Calculated properties

When As on S's site in free-standing monolayer GaS is calculated with r2SCAN+rVV10 (remark: not checked against measurements), the E_f^0 referenced to solid arsenic and α-sulfur is 2.19 eV.